| Formula | Symmetry | System | Method | Remark | Result |
|---|---|---|---|---|---|
| TaSn2ScO6 | Amm2 | - | DFT-LDA | - | calculated smallest direct gap 2.327 eV |
| CuSr2LiO4 | P4/mmm | - | optB88-vdW | - | formation energy -2.3 eV/atom |
| Zn4CdS3Se2 | R3m | - | DFT (PBEsol) | doubtful | mean electronic relative permittivity 6.794; mean lattice thermal conductivity at 300 K 5.603 W/(m K); lattice thermal conductivity across the c axis at 300 K 6.583 W/(m K); lattice thermal conductivity along the c axis at 300 K 3.642 W/(m K); mean lattice thermal conductivity at 300 K with a single isotope of each element 5.791 W/(m K); long-wavelength refractive index (mean over directions) 2.607 |
| Al2GaAs3 | C2221 | at the lattice parameters of GaAl2P3 | CAM-B3LYP | - | calculated band gap 4.6 eV |